{"compound": "the reaction CH3C(O)CHCHCHCH* + O* → CH3C(O)CHCHCHC* + OH* on Rh(211)", "method": "rev-vdW-DF2", "carbon-hydrogen distance in the activated complex (bond being broken) [Å]": 1.34, "H–O distance in the transition state, forming bond [Å]": 1.26, "ν_imag of the transition state (magnitude, slab frozen) [cm-1]": 1455, "net charge on the adsorbate at the saddle point (Bader partitioning) [e]": -1.14, "ZPVE correction to the forward barrier height [eV]": -0.13}
{"compound": "CH3N(CH2)NH2* → CH3N(CH)NH2* + H* on W(110)", "method": "rev-vdW-DF2", "carbon-hydrogen distance in the activated complex (bond being broken) [Å]": 1.62, "ν_imag of the transition state (magnitude, slab frozen) [cm-1]": 960, "net charge on the adsorbate at the saddle point (Bader partitioning) [e]": -0.73, "ZPVE correction to the forward barrier height [eV]": -0.15}
{"compound": "CH3* → CH2* + H* on Ru(0001)", "method": "rev-vdW-DF2", "carbon-hydrogen distance in the activated complex (bond being broken) [Å]": 1.59, "ν_imag of the transition state (magnitude, slab frozen) [cm-1]": 828, "net charge on the adsorbate at the saddle point (Bader partitioning) [e]": -0.39, "ZPVE correction to the forward barrier height [eV]": -0.13}
{"compound": "HCHO* → HCO* + H* on Mo(110)", "method": "rev-vdW-DF2", "carbon-hydrogen distance in the activated complex (bond being broken) [Å]": 1.62, "ν_imag of the transition state (magnitude, slab frozen) [cm-1]": 959, "net charge on the adsorbate at the saddle point (Bader partitioning) [e]": -1.17, "ZPVE correction to the forward barrier height [eV]": -0.13}
{"compound": "dissociation of adsorbed CpH into adsorbed Cp and H on Ni/Si-terminated NiSi(111)", "method": "rev-vdW-DF2", "carbon-hydrogen distance in the activated complex (bond being broken) [Å]": 1.46, "ν_imag of the transition state (magnitude, slab frozen) [cm-1]": 629, "net charge on the adsorbate at the saddle point (Bader partitioning) [e]": -1.57, "ZPVE correction to the forward barrier height [eV]": -0.16}
{"compound": "N(CH3)2* → CH3NCH2* + H* on Al/Co-terminated CoAl(110)", "method": "rev-vdW-DF2", "carbon-hydrogen distance in the activated complex (bond being broken) [Å]": 1.48, "ν_imag of the transition state (magnitude, slab frozen) [cm-1]": 756, "net charge on the adsorbate at the saddle point (Bader partitioning) [e]": -0.83, "ZPVE correction to the forward barrier height [eV]": -0.13}
{"compound": "the reaction cyclo[CH2CH2CHCHCH]* → CpH* + H* on Si-terminated Mo3Si(110)", "method": "rev-vdW-DF2", "carbon-hydrogen distance in the activated complex (bond being broken) [Å]": 1.58, "ν_imag of the transition state (magnitude, slab frozen) [cm-1]": 661, "net charge on the adsorbate at the saddle point (Bader partitioning) [e]": -1.52, "ZPVE correction to the forward barrier height [eV]": -0.20}
{"compound": "the reaction CH3CC* → CH2CC* + H* on Mo/N-terminated β-Mo2N(001)", "method": "rev-vdW-DF2", "carbon-hydrogen distance in the activated complex (bond being broken) [Å]": 1.61, "ν_imag of the transition state (magnitude, slab frozen) [cm-1]": 827, "net charge on the adsorbate at the saddle point (Bader partitioning) [e]": -1.35, "ZPVE correction to the forward barrier height [eV]": -0.11}
{"compound": "CH3CNHCH3* → CH3CNHCH2* + H* on Ir(111)", "method": "rev-vdW-DF2", "carbon-hydrogen distance in the activated complex (bond being broken) [Å]": 1.42, "ν_imag of the transition state (magnitude, slab frozen) [cm-1]": 780, "net charge on the adsorbate at the saddle point (Bader partitioning) [e]": 0.21, "ZPVE correction to the forward barrier height [eV]": -0.16}
{"compound": "the reaction CH3NH2* → CH2NH2* + H* on Si-terminated NiSi2(111)", "method": "rev-vdW-DF2", "carbon-hydrogen distance in the activated complex (bond being broken) [Å]": 2.49, "ν_imag of the transition state (magnitude, slab frozen) [cm-1]": 152, "net charge on the adsorbate at the saddle point (Bader partitioning) [e]": -0.23, "ZPVE correction to the forward barrier height [eV]": -0.20}
{"compound": "CH2NCH(ads) → CH2NC(ads) + H(ads) on Ni-terminated δ-Ni2Si(100) (axes b < a < c)", "method": "rev-vdW-DF2", "carbon-hydrogen distance in the activated complex (bond being broken) [Å]": 1.29, "ν_imag of the transition state (magnitude, slab frozen) [cm-1]": 379, "net charge on the adsorbate at the saddle point (Bader partitioning) [e]": -0.58, "ZPVE correction to the forward barrier height [eV]": -0.13}
{"compound": "dissociation of adsorbed cyclo[CH2CH2CH2CH2CH] into cyclo[CH2CH2CH2CHCH]* and H* on Co/Si-terminated CoSi2(110)", "method": "rev-vdW-DF2", "carbon-hydrogen distance in the activated complex (bond being broken) [Å]": 1.55, "ν_imag of the transition state (magnitude, slab frozen) [cm-1]": 728, "net charge on the adsorbate at the saddle point (Bader partitioning) [e]": -0.26, "ZPVE correction to the forward barrier height [eV]": -0.12}
{"compound": "reaction CH3N(CH3)CH2CHN(CH3)CH3* + O* → CH3N(CH3)CHCHN(CH3)CH3* + OH* on the Co(0001) surface", "method": "rev-vdW-DF2", "carbon-hydrogen distance in the activated complex (bond being broken) [Å]": 1.51, "H–O distance in the transition state, forming bond [Å]": 1.27, "ν_imag of the transition state (magnitude, slab frozen) [cm-1]": 1527, "net charge on the adsorbate at the saddle point (Bader partitioning) [e]": -1.08, "ZPVE correction to the forward barrier height [eV]": -0.20}
{"compound": "reaction CH4* → CH3* + H* on Al/Ni-terminated NiAl(110) precovered with 5.3 CH3 per nm²", "system": "surface cell area 0.94 nm²", "method": "rev-vdW-DF2", "carbon-hydrogen distance in the activated complex (bond being broken) [Å]": 1.56, "ν_imag of the transition state (magnitude, slab frozen) [cm-1]": 1049, "net charge on the adsorbate at the saddle point (Bader partitioning) [e]": -0.25, "ZPVE correction to the forward barrier height [eV]": -0.13}
{"compound": "reaction Cu(hfac)2* + O* → Cu(CF3C(O)CC(CF3)O)(hfac)* + OH* on Cu(111)", "system": "hfac: hexafluoroacetylacetonate", "method": "rev-vdW-DF2", "carbon-hydrogen distance in the activated complex (bond being broken) [Å]": 1.42, "H–O distance in the transition state, forming bond [Å]": 1.24, "ν_imag of the transition state (magnitude, slab frozen) [cm-1]": 1331, "net charge on the adsorbate at the saddle point (Bader partitioning) [e]": -1.83, "ZPVE correction to the forward barrier height [eV]": -0.18}
{"compound": "N(CH3)3* → CH3N(CH2)CH3* + H* on Al/Sc-terminated Al3Sc(111)", "method": "rev-vdW-DF2", "carbon-hydrogen distance in the activated complex (bond being broken) [Å]": 1.65, "ν_imag of the transition state (magnitude, slab frozen) [cm-1]": 1000, "net charge on the adsorbate at the saddle point (Bader partitioning) [e]": -0.76, "ZPVE correction to the forward barrier height [eV]": -0.21}
{"compound": "the reaction CH3C(CH3)O* → CH3C(CH2)O* + H* on N/Ti-terminated TiN(100)", "method": "rev-vdW-DF2", "carbon-hydrogen distance in the activated complex (bond being broken) [Å]": 1.45, "ν_imag of the transition state (magnitude, slab frozen) [cm-1]": 1259, "net charge on the adsorbate at the saddle point (Bader partitioning) [e]": -0.24, "ZPVE correction to the forward barrier height [eV]": -0.12}